Simulation summary

r²SCAN run on ZnCd2Hg3S3Te3(010) surface in Cm, 19.5 Å thick finished: electron affinity = 4.99 eV
PBE+D3 run on MgCdZnO3 in P3m1, Bi_Mg defect, -1% (0001) epitaxial strain, dopant fraction 1/4 (remark: doubtful: it includes the strain energy of another functional's geometry) finished: substitution energy = 5.99 eV
GGA-PBEsol run on GdPd3(111) surface in Pm-3m, 4.7 Å thick finished: mean distance to the nearest neighbour = 2.773 Å, distance between the film's outermost nuclei = 2.607 Å, shortest distance between two atoms = 2.738 Å
revPBE run on Mg3Sn in Cmmm finished: calculated band gap = 0.00 eV
GGA-PBEsol run on MgHg3ZnTe5 in Imm2 finished: lowest optical phonon at the zone centre (negative if imaginary) = 19.09 cm⁻¹
GGA-PBEsol run on Co3V2Si4 in P-3m1, Pd_Co defect (next to 4 Si and 4 V), dopant: Pd, 8.33% finished: lattice constant a = 3.759 Å, lattice constant c = 9.671 Å, mean distance from the doped site to its 8 nearest neighbours = 2.456 Å, change in volume per atom = 1.592 %
vdW-DF-C09 run on Pb3SSe2 in I4/mmm, As_Se defect, 1 of 10 replaced finished: calculated widest gap near the Fermi level = 0.295 eV, calculated gap between filled and empty levels = 0.000 eV
LDA run on SnGeSe2 in Pmc2_1 finished: calculated band gap = 0.53 eV
GGA-PBEsol run on MnBi2Te4, neutral Bi_Te defect (next to 3 Mn) in a sheet, +0.8% in-plane biaxial strain, 28-atom supercell (remark: doubtful) finished: work function = 4.32 eV
GGA-PBEsol run on YRh2 in Fd-3m, neutral H_i defect, 24-atom host supercell, Y-rich regime finished: formation energy = 0.06 eV
HSE run on LuSc2F9 in Cmmm finished: calculated widest gap near the Fermi level = 8.980 eV, calculated gap between filled and empty levels = 8.980 eV
r2SCAN+D3(BJ) run on HfSnS4 in P3m1, Zr_Hf defect, 1 of 4 replaced finished: calculated widest gap near the Fermi level = 1.447 eV, calculated gap between filled and empty levels = 1.447 eV
r2SCAN+SOC run on Th2SbN2 in I4/mmm, -2% biaxial strain in the (001) plane finished: density of states within about 0.4 eV of the Fermi level = 0.215 states/eV per atom
GGA-PBE run on Pt2SSe2Te in Cm finished: density of states within about 0.2 eV of the Fermi level = 0.232 states/eV per atom
GGA-PBEsol run on ilmenite cadmium titanate(10-11) surface, 8.7 Å thick finished: electron affinity = 3.58 eV
r2SCAN+SOC run on Hf2Zr3N5 in C2/m, (100) surface, 9.3 Å film finished: density of states within about 0.2 eV of the Fermi level = 0.265 states/eV per atom
HSE06@PBE run on SiMoN2H4 in Amm2, 2D sheet, layer number N = 1 finished: calculated smallest direct gap = 3.236 eV
rev-vdW-DF2 run on Mo3ReS5Te2Se in Pm finished: calculated band gap = 0.00 eV
PET-MAD-S 1.6 (machine-learned potential) run on ditungsten carbide in P-31m, Cl_C defect (site 1 of 2), 1 of 9 replaced finished: substitution energy = 5.45 eV
LDA run on rock-salt hafnium nitride in Fm-3m finished: density of states within about 0.4 eV of the Fermi level = 0.299 states/eV per atom
HSE03 run on Cs2SnI6 in Fm-3m, neutral Cs vacancy, 36-atom cell finished: calculated widest gap near the Fermi level = 0.788 eV, calculated gap between filled and empty levels = 0.000 eV, net spin moment of the cell = 1 μB, largest spin moment on one atom = 0.031 μB
PET-MAD-S 1.6 (machine-learned potential) run on hcp silver(0001) surface, 4.8 Å thick finished: surface energy = 0.90 J/m2; vs lab value: Ag (Fm-3m): mean surface energy 1.14 J/m²
LDA run on β-indium monoselenide finished: formation energy = -0.47 eV/atom; vs lab value: InSe (phase not stated): formation enthalpy -28 kcal/mol (298 K)
GGA-PBEsol run on Al2PAs in P3m1, neutral Vac_As defect (site 2 of 2), 32-site supercell, all Δμ = 0 relative to the elemental phases (remark: doubtful: it includes the strain energy of another functional's geometry) finished: formation energy = 3.92 eV
LDA run on fcc iridium(110) surface in Fm-3m, 4.1 Å thick finished: density of states within about 0.2 eV of the Fermi level = 1.655 states/eV per atom
GGA-PBEsol run on NaCl-type lanthanum monoselenide(001) surface, 12.2 Å thick finished: density of states within about 0.2 eV of the Fermi level = 0.678 states/eV per atom
r²SCAN run on SiGe in R3m, Bi_Ge defect (site 3 of 5), 1 of 20 replaced finished: calculated widest gap near the Fermi level = 0.266 eV, calculated gap between filled and empty levels = 0.000 eV; vs lab value: Si0.5Ge0.5 (alloy, amorphous): optical gap 1.45 eV (film, hydrogenated a-Si,Ge:H, about 50 at.% Ge, glow discharge, Tauc plot)
PBE+D3(BJ) run on HfSSe in P3m1, sheet, 2 layers finished: mean electron effective mass = 0.38 m_e
r²SCAN run on Cd3S2Se(11-20) surface in P-3m1, 7.7 Å thick finished: surface energy = 0.63 J/m2
SCAN run on Ga2Al3Sb5 in Imm2, neutral Vac_Sb defect (next to 1 Al and 3 Ga), 30-site supercell, all Δμ = 0 relative to the elemental phases (remark: doubtful: it includes the strain energy of another functional's geometry) finished: formation energy = 3.38 eV
HSE06@PBE run on Bi4SeS5 in Pm, 2D sheet, 3-layer-thick film finished: calculated band gap = 0.89 eV
GGA-PBEsol run on SnGeTe2 in Cm finished: formation energy = -0.19 eV/atom